Q: What does PBE0-D3(BJ)/SMD//B3LYP-D4 with no outer waters give for the aqueous conversion of [HfCl3(H2O)5]⁺ (dodecahedral, singlet) to [HfCl3(H2O)3]⁺ (octahedral, singlet) (balanced by liquid water) (remark: not checked against measurements)?
A: The standard Gibbs free energy change at 25 °C is -20.7 kJ mol⁻¹.

Q: What does LC-ωPBE-D3(BJ)/SMD//B3LYP-D4 with no outer waters give for the aqueous conversion of [MoO2(C2H4NO2)(OH)(H2O)] (distorted octahedral, singlet, ligand bound by 1 O on N and 1 carbonyl O, protonated at amide N) to [MoO2(C2H4NO2)(OH)] (square pyramidal, singlet, ligand bound by 1 O on N and 1 carbonyl O, protonated at amide N) (balanced by liquid water; ligand, in any protonation state: acetohydroxamate) (remark: not checked against measurements)?
A: The standard Gibbs free energy change at 25 °C is -2.5 kJ mol⁻¹.

Task: estimate the LC-ωPBE-D3(BJ)/SMD//B3LYP-D4 with no outer waters result for the aqueous conversion of [RuO3(OH)(H2O)] (trigonal bipyramidal, doublet) to [RuO3(OH)] (tetrahedral, doublet) (balanced with H2O(l)) (remark: not checked against measurements).
Answer: standard Gibbs free energy change at 25 °C -7.1 kJ mol⁻¹

Q: What does r²SCAN-D4/SMD//B3LYP-D4 with no outer waters give for the aqueous conversion of [Ti(NH2O)(OH)3(H2O)] (roughly octahedral, singlet, ligand bound by 1 O on N and 1 amine N) to [Ti(NH2O)(OH)3] (trigonal bipyramidal, singlet, ligand bound by 1 O on N and 1 amine N) (balanced by liquid water; ligand, in any protonation state: hydroxylamine) (remark: not checked against measurements)?
A: The standard Gibbs free energy change at 25 °C is -5.8 kJ mol⁻¹.

Q: What does r²SCAN-D4/SMD//B3LYP-D4 with no outer waters give for the aqueous conversion of [Zr(SO3)(OH)2(H2O)4] (dodecahedral, singlet, ligand bound by 2 O) to [Zr(SO3)(OH)2(H2O)2] (octahedral, singlet, ligand bound by 2 O) (balanced by liquid water; ligand, in any protonation state: sulfite) (remark: not checked against measurements)?
A: The standard Gibbs free energy change at 25 °C is -8.7 kJ mol⁻¹.

Task: estimate the PBE0-D3(BJ)/SMD//B3LYP-D4 with no outer waters result for the aqueous conversion of [Ni(CO3)(H2O)4] (distorted octahedral, triplet, ligand bound by 2 O) to [Ni(CO3)(H2O)5] (octahedral, triplet, ligand bound by 1 O) (balanced by liquid water; ligand, in any protonation state: carbonate) (remark: not checked against measurements).
Answer: standard Gibbs free energy change at 25 °C 9.6 kJ mol⁻¹

Task: estimate the LC-ωPBE-D3(BJ)/SMD//B3LYP-D4 with no outer waters result for the aqueous conversion of [As(HO2)3(OH)3]⁻ (octahedral, singlet, ligand bound by 3 O, protonated at O ×3) to [AsO(HO2)3(OH)]⁻ (trigonal bipyramidal, singlet, ligand bound by 3 O, protonated at O ×3) (balanced by liquid water; ligand, in any protonation state: peroxide) (remark: not checked against measurements).
Answer: standard Gibbs free energy change at 25 °C 3.0 kJ mol⁻¹

Task: estimate the ωB97M-V/SMD//B3LYP-D4 with no outer waters result for the aqueous conversion of [Al(H3SiO4)2(H2O)4]⁺ (octahedral, singlet, ligand bound by 2 O, protonated at O ×6) to [Al(H3SiO4)2(H2O)3]⁺ (trigonal bipyramidal, singlet, ligand bound by 2 O, protonated at O ×6) (balanced by liquid water; ligand, in any protonation state: silicate) (remark: not checked against measurements).
Answer: standard Gibbs free energy change at 25 °C 8.3 kJ mol⁻¹

Task: estimate the LC-ωPBE-D3(BJ)/SMD//B3LYP-D4 with no outer waters result for the aqueous conversion of [Cu(C6H4O2)2]²⁻ (square planar, doublet, ligand bound by 4 phenolic O) to [Cu(C6H4O2)(C6H5O2)(OH)]²⁻ (square planar, doublet, ligand bound by 3 phenolic O, protonated at phenolic O) (balanced by liquid water; ligand, in any protonation state: catecholate) (remark: not checked against measurements).
Answer: standard Gibbs free energy change at 25 °C 40.2 kJ mol⁻¹

Q: What does LC-ωPBE-D3(BJ)/SMD//B3LYP-D4 with no outer waters give for the aqueous conversion of [Cd(C2H6O7P2)(H2O)4] (octahedral, singlet, ligand bound by 2 phosphoryl O, protonated at alcohol O and phosphoryl O ×2) to [Cd(C2H6O7P2)(H2O)3] (trigonal bipyramidal, singlet, ligand bound by 2 phosphoryl O, protonated at alcohol O and phosphoryl O ×2) (balanced by liquid water; ligand, in any protonation state: 1-hydroxyethane-1,1-diphosphonate) (remark: not checked against measurements)?
A: The standard Gibbs free energy change at 25 °C is 1.1 kJ mol⁻¹.

Task: estimate the ωB97M-V/SMD//B3LYP-D4 with 12 explicit outer waters and a learned potential's vibrations result for the aqueous conversion of [BiF3(H2O)4] (capped trigonal prismatic, singlet) to [BiF3(H2O)2] (square pyramidal, singlet) (balanced by liquid water) (remark: not checked against measurements; unsure by about 10 kJ/mol).
Answer: standard Gibbs free energy change at 25 °C 13.0 kJ mol⁻¹

Task: estimate the PBE0-D3(BJ)/SMD//B3LYP-D4 with no outer waters result for the aqueous conversion of [Cu(C3H4N2)(H2O)3]⁺ (roughly seesaw, singlet, ligand bound by 1 ring N, protonated at ring N) to [Cu(C3H4N2)(H2O)2]⁺ (T-shaped, singlet, ligand bound by 1 ring N, protonated at ring N) (balanced by liquid water; ligand, in any protonation state: pyrazole) (remark: not checked against measurements).
Answer: standard Gibbs free energy change at 25 °C -8.8 kJ mol⁻¹

Q: What does LC-ωPBE-D3(BJ)/SMD//B3LYP-D4 with no outer waters give for the aqueous conversion of [Hf(C2H4NO2)(OH)3(H2O)2] (distorted pentagonal bipyramidal, singlet, ligand bound by 1 O on N and 1 carbonyl O, protonated at amide N) to [Hf(C2H4NO2)(OH)3(H2O)] (octahedral, singlet, ligand bound by 1 O on N and 1 carbonyl O, protonated at amide N) (balanced by liquid water; ligand, in any protonation state: acetohydroxamate) (remark: not checked against measurements)?
A: The standard Gibbs free energy change at 25 °C is -27.2 kJ mol⁻¹.

Task: estimate the r²SCAN-D4/SMD//B3LYP-D4 with no outer waters result for the aqueous conversion of [Co(SO3)(H2O)5] (octahedral, quartet, ligand bound by 1 O) to [Co(SO3)(H2O)4] (octahedral, quartet, ligand bound by 2 O) (balanced by liquid water; ligand, in any protonation state: sulfite) (remark: not checked against measurements).
Answer: standard Gibbs free energy change at 25 °C 5.9 kJ mol⁻¹

Q: What does PBE0-D3(BJ)/SMD//B3LYP-D4 with no outer waters give for the aqueous conversion of [Cd(C3H2O4)(H2O)6] (distorted capped trigonal prismatic, singlet, ligand bound by 1 carboxyl O) to [Cd(C3H2O4)(H2O)5] (octahedral, singlet, ligand bound by 1 carboxyl O) (balanced by liquid water; ligand, in any protonation state: malonate) (remark: not checked against measurements)?
A: The standard Gibbs free energy change at 25 °C is -13.0 kJ mol⁻¹.

Q: What does PBE0-D3(BJ)/SMD//B3LYP-D4 with no outer waters give for the aqueous conversion of [Ru(S2O3)(H2O)5]⁺ (octahedral, doublet, ligand bound by 1 S) to [Ru(S2O3)(H2O)4]⁺ (octahedral, doublet, ligand bound by 1 S and 1 sulfuryl O) (balanced by liquid water; ligand, in any protonation state: thiosulfate) (remark: not checked against measurements)?
A: The standard Gibbs free energy change at 25 °C is 10.2 kJ mol⁻¹.